Computed values

monoclinic C11H16N2O4S (P21) | r2SCAN+rVV10 shifted to the HSE06 gap | zero-frequency electronic refractive index 1.71 | electronic part of the relative permittivity (ε_el) 2.93 | real refractive index (589 nm) 1.76 | long-wavelength refractive-index anisotropy 0.085 | birefringence Δn at 589 nm 0.099 | Abbe's number 21
orthorhombic BaSrOSe (Pca21) | r2SCAN+rVV10 shifted to the HSE06 gap | zero-frequency electronic refractive index 2.00 | electronic part of the relative permittivity (ε_el) 4.02 | real refractive index (589 nm) 2.09 | long-wavelength refractive-index anisotropy 0.012 | birefringence Δn at 589 nm 0.014 | Abbe's number 15
C26H24N6O4 (P-1) | r2SCAN+rVV10 shifted to the HSE06 gap | zero-frequency electronic refractive index 1.88 | electronic part of the relative permittivity (ε_el) 3.54 | real refractive index (589 nm) 1.99 | long-wavelength refractive-index anisotropy 0.650 | birefringence Δn at 589 nm 0.856 | direct-transition absorption onset at α = 1 × 10⁴ cm⁻¹ 3.10 eV
orthorhombic CaMgGeO4 (Pnma) | r2SCAN shifted to the HSE06 gap | zero-frequency electronic refractive index 1.70 | electronic part of the relative permittivity (ε_el) 2.90 | real refractive index (589 nm) 1.72 | long-wavelength refractive-index anisotropy 0.041 | birefringence Δn at 589 nm 0.043 | Abbe's number 52
monoclinic Mg2Mn3VS8 (C2/m) | r2SCAN shifted to the HSE06 gap | zero-frequency electronic refractive index 3.18 | electronic part of the relative permittivity (ε_el) 10.1 | real refractive index (589 nm) 2.30 | long-wavelength refractive-index anisotropy 0.128 | birefringence Δn at 589 nm 1.350 | direct-transition absorption onset at α = 1 × 10⁴ cm⁻¹ 0.96 eV
monoclinic YAlTe2 (Pm) | r2SCAN+rVV10 shifted to the HSE06 gap | zero-frequency electronic refractive index 4.93 | electronic part of the relative permittivity (ε_el) 24.4 | real refractive index (589 nm) 3.54 | long-wavelength refractive-index anisotropy 2.769 | birefringence Δn at 589 nm 1.748 | direct-transition absorption onset at α = 1 × 10⁴ cm⁻¹ 0.41 eV
monoclinic C4H7NO6 (P21/c) | r2SCAN+rVV10 shifted to the HSE06 gap | zero-frequency electronic refractive index 1.59 | electronic part of the relative permittivity (ε_el) 2.51 | real refractive index (589 nm) 1.60 | long-wavelength refractive-index anisotropy 0.234 | birefringence Δn at 589 nm 0.246 | Abbe's number 58
MnGe6Se8 (R-3) | r2SCAN+rVV10 shifted to the HSE06 gap | zero-frequency electronic refractive index 4.88 | electronic part of the relative permittivity (ε_el) 23.8 | real refractive index (589 nm) 4.29 | long-wavelength refractive-index anisotropy 0.255 | birefringence Δn at 589 nm 1.416 | direct-transition absorption onset at α = 1 × 10⁴ cm⁻¹ 0.26 eV